First-principles data

[HSE06] Y2Te3 (space group Fddd): net magnetic moment μ = 0.00 Bohr magnetons per atom
[r2SCAN+U] Cu5Zn6V6O26 (space group P-1): calculated density = 4.76 g/cm³, energy relative to competing phases = 16 meV/atom
[HSEsol] stannite Cu2CdSiTe4 (space group I-42m, tetragonal): heat of formation = -0.29 eV per atom
[r2SCAN+rVV10] Li2GaBS4 (space group I-4): B0 = 61 GPa
[r2SCAN+rVV10] anti-Th3P4-type La4Bi3: calculated band-gap energy = 0.00 eV [expt.: band gap 0 eV (anti-Th3P4 type, a metal, no gap)]
[r2SCAN, harmonic] Zr2GeTe (space group P63/mmc): r2SCAN wavenumber of the lowest Γ-point optical phonon (negative when imaginary) = 83 cm^-1, highest Γ-point phonon frequency without LO-TO splitting (r2SCAN) = 259 cm^-1, lowest cell-doubling phonon frequency (r2SCAN, negative if imaginary) = 45 cm^-1, softest unstable phonon frequency calculated with the r2SCAN functional (negative, or 0 if there is none) = 0 cm^-1, highest r2SCAN phonon frequency = 259 cm^-1, avg. phonon freq. (DFT, r2SCAN) = 161 cm^-1
[r2SCAN] tetragonal Ag1 In3 Zr4 (space group I4/mmm, tetragonal) (remark: the magnetic order is undecided): net magnetic moment μ = 0.03 Bohr magnetons per atom
[r2SCAN, of the electrons alone, at long wavelengths] monoclinic B1 Ga7 N8 (space group Cm, monoclinic): birefringence = 0.031, refractive index (RI) = 2.332
[r2SCAN] orthorhombic Mn1 Rh1 Si1 (space group Pnma, orthorhombic): intermediate-to-maximum principal plasma frequency ratio = 0.89, solar-weighted absorptance of a planar surface = 48 %, T_vis (daylight, 10 nm thick film) = 23 %, −Re(ε)/Im(ε) at a wavelength of 633 nm = 0.00, reflectance (633 nm) = 53 %, reflectance contrast between polarisations at 633 nm = 7 points
[r2SCAN] hexagonal Al3 Mn1 Ta2 (space group P6_3/mmc, hexagonal): max. atomic moment = 2.97 Bohr magnetons, magnetisation μ0M = 0.00 T, abs(P(EF)) = 0.00 %, energy change from FM to the most stable non-FM ordering = -160 meV per magnetic atom
[r2SCAN+U] orthorhombic Ca3 Cr2 O7 (space group Cmc2_1, orthorhombic): atomic volume = 11.3 Å3/atom
[HSE06] Ba4InNbO8 (space group Cmmm): highest Γ-point phonon frequency without LO–TO splitting (HSE06) = 784 cm^-1, IR intensity of the strongest mode (HSE06) = 2985 km/mol per formula unit, summed intensity of all IR-active modes per unit volume with the HSE06 hybrid functional = 59.51 km/mol per Å³, relative contribution of the most intense peak to the total infrared intensity at the HSE06 level = 22 %, frequency ω of the mode with the highest IR intensity at the HSE06 level = 340 cm^-1
[r2SCAN, Reuss's bound at 300 K] orthorhombic Co1 Mo1 Si1 (space group Pnma, orthorhombic): bulk modulus (Reuss bound) at 300 K calculated with r²SCAN = 236.7 GPa
[r2SCAN+rVV10] zinc-blende Ge0.5Si0.5 (space group F-43m, cubic): net magnetic moment μ = 0.00 Bohr magnetons per atom
[r2SCAN+DMFT at 600 K with a fixed double counting] cubic Fe1 Mn7 (space group Im-3m, cubic): resistivity change with the assumed scattering rate scaled by 0.1 = 4 %, DMFT power factor in the paramagnetic state at 600 K = 0.1 μW/(cm K²), paramagnetic DMFT electronic thermal conductivity at 600 K = 13.0 W/m·K
[r2SCAN] YWC2 (space group Pnma): heat of formation = -0.38 eV per atom